| crystal | space group | theory | result |
|---|---|---|---|
| SrPd2SnSb | P4/nmm | DFT-r2SCAN | mean net atomic charge of Sr from Bader analysis 1.43 e; mean net atomic charge of Pd from Bader analysis -0.75 e; mean net atomic charge of Sn from Bader analysis 0.20 e; mean net atomic charge of Sb from Bader analysis -0.12 e |
| AlPO4 | C2 | DFT-r2SCAN | mean net atomic charge of Al from Bader analysis 2.61 e; mean net atomic charge of P from Bader analysis 3.95 e; mean net atomic charge of O from Bader analysis -1.64 e |